## Li2SnS3 (lithium tin sulfide) in C2/c, no. 15, (101) slab, terminated by Li2SnS3 over Li2SnS3, from the bulk band edges
HSE results
electron affinity (EA): 4.10 eV